DFT results

Crystal & Space group & Method & Result \\
\hline
Au1 Cs1 H3 N1 & C2/c, monoclinic & r2SCAN & magnitude of e²qQ/h at the N site 3.72 MHz; max. NQR freq. (N) 2.85 MHz \\
TiRhCu & C2/c & r2SCAN & ⟨q$_{Bader}$⟩(Ti) 1.46 e; ⟨q$_{Bader}$⟩(Rh) -1.12 e; ⟨q$_{Bader}$⟩(Cu) -0.34 e \\
Cr1 Mg14 O16 Zn1 & Pmmm, orthorhombic & r2SCAN+U & energy above the hull (EAH) 55 meV atom⁻¹; mass per unit volume 3.93 g/cc \\
Np1 O8 Rb3 Y3 & R-3m, rhombohedral & r2SCAN & electron effective mass in the ab plane 9.9 mₑ \\
Mg8Pt2Zn & Immm & r2SCAN & Im ε$_{inter}$ at ħω = 0.5 eV 119; Im ε$_{inter}$ at ħω = 0.75 eV 74; Im ε$_{inter}$ at ħω = 1 eV 38; Im ε$_{inter}$ at ħω = 1.25 eV 26; Im ε$_{inter}$ at ħω = 1.5 eV 19; Im ε$_{inter}$ at ħω = 2 eV 17 \\
RbK2CrF6 & P21/c & r2SCAN+U & DOS effective mass m$_d$* of the conduction band 12 mₑ; 300 K effective density of conduction-band states N$_C$ 1.1e+21 cm^-3; energy separation to the next conduction band of the same spin 0.00 eV; separation between E$_c$↑ and E$_c$↓ 0.84 eV; m*$_{DOS}$,h 30 mₑ; effective density of states in the valence band at 300 K 4.1e+21 cm^-3 \\
Au5 Ge2 Sb2 & C2/m, monoclinic & r2SCAN & optical absorption per unit volume of a small spherical particle in water between 400 and 700 nm 16 μm²/μm³; optical absorption per unit volume of a small spherical particle in water between 700 and 1350 nm 4.5 μm²/μm³ \\
Bi2 La4 N2 S1 & C2/m, monoclinic & HSE06 & calculated SOC-corrected band gap 0.00 eV \\
Br4 Cl2 Rb2 Ru1 & C2/m, monoclinic & r2SCAN+rVV10 & Ru–Cl nearest-neighbor distance 2.29 Å; Ru–Br nearest-neighbor distance 2.52 Å; Rb–Cl nearest-neighbor distance 3.39 Å \\
Zr4AuGeC2 & P-6m2 & r2SCAN & average volume of zirconium atoms by Bader partitioning 13.5 Å³; average volume of gold atoms by Bader partitioning 26.6 Å³; average volume of germanium atoms by Bader partitioning 24.5 Å³; average volume of carbon atoms by Bader partitioning 14.7 Å³ \\
Ba2 Ge1 Si1 Zn2 & P-6m2, hexagonal & r2SCAN & real part of the dielectric function at 633 nm 2.9; dielectric loss factor ε″ at 633 nm wavelength 13 \\
La6AgAl & I4/mmm & r2SCAN & Im ε$_{inter}$ at ħω = 0.5 eV 73; Im ε$_{inter}$ at ħω = 0.75 eV 71; Im ε$_{inter}$ at ħω = 1 eV 53; Im ε$_{inter}$ at ħω = 1.25 eV 48; Im ε$_{inter}$ at ħω = 1.5 eV 35; Im ε$_{inter}$ at ħω = 2 eV 25 \\
Cu3 La2 Pd1 & Pmm2, orthorhombic & r2SCAN & enthalpy of formation -0.38 eV atom⁻¹ \\
RbSn & I41/acd & r2SCAN & elastic stiffness C11 21.0 GPa; elastic stiffness C12 8.9 GPa; elastic stiffness C13 8.1 GPa; elastic stiffness C33 25.5 GPa; elastic stiffness C44 8.5 GPa; elastic stiffness C66 9.3 GPa \\
C$_{24}$H$_{40}$N$_2$O$_{12}$ & P-1, triclinic & r2SCAN+rVV10 & cell volume per atom 8.3 Å³ per atom \\
Ag3 Te2 & Ibam, orthorhombic & r2SCAN & V$_{zz}$(Te) -15.0 ×10²¹ V/m²; EFG asymmetry parameter η at the Te site 0.25 \\
Bi6 Ge1 Te10 & R-3m, rhombohedral & r2SCAN+rVV10 & DOS effective mass m$_d$* of the conduction band 0.41 mₑ; 300 K effective density of conduction-band states N$_C$ 6.6e+18 cm^-3; energy separation to the next conduction band 0.01 eV; hole mass 0.29 mₑ; m*$_{DOS}$,h 0.30 mₑ; effective density of states in the valence band at 300 K 4.2e+18 cm^-3 \\
Ba2InSn8 & P-1 & r2SCAN & 5s-projected electron count per Sn site in the occupied bands 1.6; centroid of the occupied Sn 5s PDOS (E$_F$ = 0) -7.01 eV; 5p-projected electron count per Sn site in the occupied bands 2.7; centroid of the occupied Sn 5p PDOS (E$_F$ = 0) -2.55 eV \\
CaPd4CuSn2 & R-3m & r2SCAN & optical absorption per unit volume of a small spherical particle in water between 400 and 700 nm 29 μm²/μm³; optical absorption per unit volume of a small spherical particle in water between 700 and 1350 nm 6.4 μm²/μm³ \\
Cs3 O3 Tl1 & C2/m, monoclinic & HSE06 & calculated E$_g$ (direct) 3.11 eV; calculated SOC-corrected band gap 3.06 eV; calculated lowest direct bandgap including spin-orbit interaction 3.11 eV \\
B1 YAs & - & r2SCAN & plasma energy 1.72 eV; rms Fermi velocity ⟨v_F²⟩^(1/2) 6.02 ×10⁵ m/s; interconnect figure of merit ρλ 103 ×10⁻¹⁶ Ω m² \\
RbNa2AcI6 & R3 & r2SCAN+rVV10 & average volume of rubidium atoms by Bader partitioning 30.2 Å³; average volume of sodium atoms by Bader partitioning 10.2 Å³; average volume of actinium atoms by Bader partitioning 27.7 Å³; average volume of iodine atoms by Bader partitioning 58.2 Å³ \\
La3Ir3Zn2 & Cmcm & r2SCAN & bare intraband plasma frequency ħω_p 2.67 eV; lowest unscreened intraband plasma energy over electric-field directions 2.32 eV; lowest plasmon energy 13.02 eV; solar absorptance α$_s$ (opaque) 42 %; T$_{vis}$ of a 10 nm film 19 %; bandwidth of hyperbolic dispersion 0.00 eV \\
Ge1 Te4 Tl2 Zn1 & I-42m, tetragonal & r2SCAN+rVV10 & dE_g/dP -186 meV/GPa; calculated volume deformation potential of the band gap a$_V$ 5.31 eV; calculated derivative of the smallest direct gap with respect to ln V 4.47 eV; B 28.5 GPa \\
Bi3 Sb1 Se2 Y6 & C2/m, monoclinic & r2SCAN+rVV10 & plasma energy 3.61 eV; rms Fermi velocity ⟨v_F²⟩^(1/2) 6.79 ×10⁵ m/s; interconnect figure of merit ρλ 26.1 ×10⁻¹⁶ Ω m²; smallest principal plasma frequency 3.34 eV; largest intraband plasma frequency 3.76 eV; ρλ product along the best axis 24.2 ×10⁻¹⁶ Ω m² \\
Ba2 Ga1 In1 O5 & Imma, orthorhombic & r2SCAN & magnitude of e²qQ/h at the In site 233 MHz; max. NQR freq. (In) 38.8 MHz; V$_{zz}$(Ga) -8.40 ×10²¹ V/m²; EFG asymmetry parameter η at the Ga site 0.09; magnitude of e²qQ/h at the Ga site 34.7 MHz; max. NQR freq. (Ga) 17.4 MHz \\
Au2 Bi1 Ca2 & P4/mbm, tetragonal & r2SCAN+rVV10 & calculated SOC-corrected band gap 0.00 eV \\
Mn3 Pt1 S8 & R-3m, rhombohedral & r2SCAN+rVV10 & shear modulus 22.6 GPa; elastic modulus 56.9 GPa; Poisson's ratio ν 0.26; mass per unit volume 4.51 g/cc; B 30.5 GPa; A$_U$ 6.2 \\
WMo15 & Cmmm & r2SCAN & average volume of tungsten atoms by Bader partitioning 16.9 Å³; average volume of molybdenum atoms by Bader partitioning 15.6 Å³ \\
As1 Hf4 Ir1 & P4/mcc, tetragonal & r2SCAN & Im ε$_{inter}$ at ħω = 3 eV 12; Im ε$_{inter}$ at ħω = 5 eV 12 \\
C3H4EuN4O3 & P21/c, no. 14 & r2SCAN+rVV10 & average volume of europium atoms by Bader partitioning 18.2 Å³; average volume of carbon atoms by Bader partitioning 5.6 Å³; average volume of oxygen atoms by Bader partitioning 16.5 Å³; average volume of nitrogen atoms by Bader partitioning 17.8 Å³; average volume of hydrogen atoms by Bader partitioning 3.0 Å³ \\
La5 N4 O1 & Immm, orthorhombic & r2SCAN & Im ε$_{inter}$ at ħω = 3 eV 3.1; Im ε$_{inter}$ at ħω = 5 eV 5.6 \\